We ran r²SCAN + T-matrix and Boltzmann transport on the O vacancy in monoclinic HfO<sub>2</sub> (fourfold O site, neutral, 1e20 defects/cm³, averaged over directions) (remark: this method missed its lab check; the host's anharmonic force constants fit less well than usual; a lower structure may have been missed; this charge state may not be the stable one) and found that its k<sub>L</sub> (T = 200 K) is 19.5 W m⁻¹ K⁻¹, its k<sub>L</sub> (T = 400 K) is 9.11 W m⁻¹ K⁻¹ and its k<sub>L</sub> (T = 600 K) is 6.15 W m⁻¹ K⁻¹.
We ran PBEsol (partly with r²SCAN force constants) + T-matrix and Boltzmann transport on an Al dopant on a C site in 3C-SiC (F-43m) (charge +1, 2 unpaired electrons, no free-carrier scattering, 1e20 defects/cm³) (remark: the same calculation in r2SCAN missed its lab check on dopants that give free carriers; the defect's scattering is probably a little low; leaves out scattering by the defect's spin or reorientation; may not be converged in the phonon mesh; rough, as its electronic state depends on the k-points; sensitive to a small gap between the defect's levels) and found that its k<sub>L</sub> (T = 200 K) is 240 W m⁻¹ K⁻¹, its k<sub>L</sub> (T = 400 K) is 133 W m⁻¹ K⁻¹ and its k<sub>L</sub> (T = 600 K) is 96.3 W m⁻¹ K⁻¹.
We ran r²SCAN + T-matrix and Boltzmann transport on a N dopant on a Ge site in zinc-blende Ge<sub>0.5</sub>Si<sub>0.5</sub> (ordered model, charge -1, N relaxed off the site, no free-carrier scattering, 1e20 defects/cm³) (remark: this method missed its lab check on dopants that give free carriers; the real, disordered material conducts heat much less well; its structure depends on the supercell's size) and found that its k<sub>L</sub> (T = 200 K) is 39.4 W m⁻¹ K⁻¹, its k<sub>L</sub> (T = 400 K) is 25.4 W m⁻¹ K⁻¹ and its k<sub>L</sub> (T = 600 K) is 20.2 W m⁻¹ K⁻¹.
We ran HSE06 (partly with r²SCAN force constants) + T-matrix and Boltzmann transport on a Sb dopant on a Ga site in alpha-Ga<sub>2</sub>O<sub>3</sub> (R-3c) (neutral, 1e20 defects/cm³, averaged over directions) (remark: the same calculation in r2SCAN missed its lab check) and found that its k<sub>L</sub> (T = 200 K) is 19.5 W m⁻¹ K⁻¹, its k<sub>L</sub> (T = 400 K) is 9.43 W m⁻¹ K⁻¹ and its k<sub>L</sub> (T = 600 K) is 6.42 W m⁻¹ K⁻¹.
We ran HSE06 (partly with r²SCAN force constants) + T-matrix and Boltzmann transport on a substitutional Bi atom in cubic diamond (C) (charge +1, no free-carrier scattering, 1e20 defects/cm³) (remark: the same calculation in r2SCAN missed its lab check on dopants that give free carriers; from a small supercell, whose images affect the defect strongly) and found that its k<sub>L</sub> (T = 200 K) is 472 W m⁻¹ K⁻¹, its k<sub>L</sub> (T = 400 K) is 443 W m⁻¹ K⁻¹ and its k<sub>L</sub> (T = 600 K) is 418 W m⁻¹ K⁻¹.
We ran HSE06 (partly with r²SCAN force constants) + T-matrix and Boltzmann transport on a Nb dopant on an Al site in α-Al<sub>2</sub>O<sub>3</sub> (charge +2, no free-carrier scattering, 1e20 defects/cm³, averaged over directions) (remark: the same calculation in r2SCAN missed its lab check on dopants that give free carriers; the defect's scattering is probably a little low; may not be converged in the phonon mesh) and found that its k<sub>L</sub> (T = 200 K) is 43.6 W m⁻¹ K⁻¹, its k<sub>L</sub> (T = 400 K) is 20.3 W m⁻¹ K⁻¹ and its k<sub>L</sub> (T = 600 K) is 14.0 W m⁻¹ K⁻¹.
When an O interstitial in 2H-AlN (neutral, 1e20 defects/cm³, averaged over directions) is calculated with r²SCAN + T-matrix and Boltzmann transport (remark: this method missed its lab check), the k<sub>L</sub> (T = 200 K) is 302 W m⁻¹ K⁻¹, the k<sub>L</sub> (T = 400 K) is 143 W m⁻¹ K⁻¹ and the k<sub>L</sub> (T = 600 K) is 96.6 W m⁻¹ K⁻¹.
When an Au dopant on a Si site in β-Si<sub>3</sub>N<sub>4</sub> (charge -3, Au relaxed off the site, no free-carrier scattering, 1e20 defects/cm³, averaged over directions) is calculated with r²SCAN + T-matrix and Boltzmann transport (remark: this method missed its lab check on dopants that give free carriers; the defect's scattering is probably a little low; this method makes the pure crystal's conductivity far too high), the k<sub>L</sub> (T = 200 K) is 45.8 W m⁻¹ K⁻¹, the k<sub>L</sub> (T = 400 K) is 35.1 W m⁻¹ K⁻¹ and the k<sub>L</sub> (T = 600 K) is 28.9 W m⁻¹ K⁻¹.
When a Si dopant on a P site in zinc-blende InP (charge -1, no free-carrier scattering, 1e20 defects/cm³) is calculated with HSE06 (partly with r²SCAN force constants) + T-matrix and Boltzmann transport (remark: the same calculation in r2SCAN missed its lab check on dopants that give free carriers; the defect's scattering is probably a little low; the change in the bonds probably reaches beyond the atoms calculated), the k<sub>L</sub> (T = 200 K) is 85.5 W m⁻¹ K⁻¹, the k<sub>L</sub> (T = 400 K) is 39.8 W m⁻¹ K⁻¹ and the k<sub>L</sub> (T = 600 K) is 24.4 W m⁻¹ K⁻¹.
We ran PBEsol (partly with r²SCAN force constants) + T-matrix and Boltzmann transport on a N dopant on an O site in wurtzite ZnO (P6<sub>3</sub>mc) (charge -1, no free-carrier scattering, 1e20 defects/cm³, averaged over directions) (remark: the same calculation in r2SCAN missed its lab check on dopants that give free carriers; the defect's scattering is probably a little low) and found that its k<sub>L</sub> (T = 200 K) is 73.6 W m⁻¹ K⁻¹, its k<sub>L</sub> (T = 400 K) is 30.7 W m⁻¹ K⁻¹ and its k<sub>L</sub> (T = 600 K) is 18.3 W m⁻¹ K⁻¹.
We ran HSE06 (partly with r²SCAN force constants) + T-matrix and Boltzmann transport on Se on As's site in cubic BAs (F-43m) (charge +1, no free-carrier scattering, 1e20 defects/cm³) (remark: the same calculation in r2SCAN missed its lab check on dopants that give free carriers) and found that its k<sub>L</sub> (T = 200 K) is 1110 W m⁻¹ K⁻¹, its k<sub>L</sub> (T = 400 K) is 646 W m⁻¹ K⁻¹ and its k<sub>L</sub> (T = 600 K) is 401 W m⁻¹ K⁻¹.
When a substitutional Fe atom in diamond cubic Si (charge -1, 1 unpaired electron, no free-carrier scattering, 1e20 defects/cm³) is calculated with r²SCAN + T-matrix and Boltzmann transport (remark: this method missed its lab check on dopants that give free carriers; leaves out scattering by the defect's spin or reorientation; rough, as its electronic state depends on the k-points), the k<sub>L</sub> (T = 200 K) is 48.0 W m⁻¹ K⁻¹, the k<sub>L</sub> (T = 400 K) is 35.6 W m⁻¹ K⁻¹ and the k<sub>L</sub> (T = 600 K) is 28.0 W m⁻¹ K⁻¹.
We ran HSE06 (partly with r²SCAN force constants) + T-matrix and Boltzmann transport on a Ta dopant on an In site in ZnInGaO<sub>4</sub> (zinc indium gallium oxide) (R3m) (ordered model, charge +2, no free-carrier scattering, 1e20 defects/cm³, averaged over directions) (remark: the same calculation in r2SCAN missed its lab check on dopants that give free carriers; the defect's scattering is probably a little low; the real, disordered material conducts heat much less well) and found that its k<sub>L</sub> (T = 200 K) is 32.4 W m⁻¹ K⁻¹, its k<sub>L</sub> (T = 400 K) is 14.9 W m⁻¹ K⁻¹ and its k<sub>L</sub> (T = 600 K) is 9.80 W m⁻¹ K⁻¹.
When a Sb dopant on a Mg site in MgO (magnesium oxide) (Fm-3m) (charge +3, no free-carrier scattering, 1e20 defects/cm³) is calculated with HSE06 (partly with r²SCAN force constants) + T-matrix and Boltzmann transport (remark: the same calculation in r2SCAN missed its lab check on dopants that give free carriers; the defect's scattering is probably a little low), the k<sub>L</sub> (T = 200 K) is 51.3 W m⁻¹ K⁻¹, the k<sub>L</sub> (T = 400 K) is 29.0 W m⁻¹ K⁻¹ and the k<sub>L</sub> (T = 600 K) is 19.8 W m⁻¹ K⁻¹.
We ran r²SCAN + T-matrix and Boltzmann transport on a P dopant on an Al site in zinc-blende AlAs (charge +2, no free-carrier scattering, 1e20 defects/cm³) (remark: this method missed its lab check on dopants that give free carriers; the defect's scattering is probably a little low) and found that its k<sub>L</sub> (T = 200 K) is 85.4 W m⁻¹ K⁻¹, its k<sub>L</sub> (T = 400 K) is 45.3 W m⁻¹ K⁻¹ and its k<sub>L</sub> (T = 600 K) is 30.6 W m⁻¹ K⁻¹.
When P on N's site in wurtzite InN (P63mc) (neutral, 1e20 defects/cm³, averaged over directions) is calculated with PBEsol (partly with r²SCAN force constants) + T-matrix and Boltzmann transport (remark: the same calculation in r2SCAN missed its lab check; the host's gap nearly or wholly closes in this functional), the k<sub>L</sub> (T = 200 K) is 94.1 W m⁻¹ K⁻¹, the k<sub>L</sub> (T = 400 K) is 49.7 W m⁻¹ K⁻¹ and the k<sub>L</sub> (T = 600 K) is 33.5 W m⁻¹ K⁻¹.